DFT results

## ClF3 adsorbate on hydroxylated hexagonal wurtzite ZnO(10-10) with surface densities of 3.0 nm⁻² terminal OH, 3.0 nm⁻² bridging OH and 3.0 nm⁻² H2O, undissociated, 0.75 molecules/nm²
r2SCAN+rVV10 results
remark: partly dissociated, with a bond stretched by over 18%; at best metastable, as a reacted form is lower in r2SCAN+rVV10; a bond of the surface opens
shortest bond from adsorbate Cl to surface O: 1.85 Å
O-H(surf)···F hydrogen bond length (shortest, H···F): 1.96 Å
largest change in chlorine-fluorine bond length on adsorption: 0.333 Å